Calculated properties

compound, system, functional, remark, isotropic C-13 hyperfine coupling of the atom with the most spin (charge state +1) [MHz]
C on Si's site near the interface of SiO2 on 4H-SiC(1-100), "2.0 Å into the 4H-SiC from interface 1, at a site bonded to 4 C", HSE06 hybrid DFT, one site in one model; this method missed its lab check, 156.5